Compound  Space group  Case  Method  Remark  Principal ⁶⁹Ga hyperfine value (smallest in size) [MHz]  Principal ⁶⁹Ga hyperfine value (middle in size) [MHz]  Principal ⁶⁹Ga hyperfine value (largest in size) [MHz]
wurtzite GaN  P63mc  Li on Ga's site next to Mn on Ga's site, charge 0, spin 1, about Cs symmetry, nucleus: Ga with 4 N at 1.93 to 2.01 Å, 3.2 Å from the atom with the most spin, mean of 2 alike  HSE  the isotropic part lacks core polarization  24.9  25.3  31.0